Simulation summary

formula & space group & case & method & remark & result & experiment \\
\hline
thortveitite-type In2Ge2O7 & - & +1% [001] uniaxial strain & PBEsol & - & theoretical band gap 1.98 eV & unstrained In2Ge2O7 (C2/m): band gap 4.43 eV \\
SnCuO2 & P4mm & - & vdW-DF-cx & doubtful: it relaxed to a cell whose proportions differ from the given one's by over 8% & density of states within about 0.2 eV of the Fermi level 0.484 states/eV per atom; mean Fermi velocity 3.228 10⁵ m/s & - \\
SiTa & I-4m2, No. 119 & - & r2SCAN+rVV10 & doubtful: it includes the strain energy of another functional's geometry & formation energy 0.17 eV/atom & - \\
Cs4Ge3S3 & Fmm2 & at 1 GPa & PBEsol & - & density of states within about 0.2 eV of the Fermi level 0.270 states/eV per atom & - \\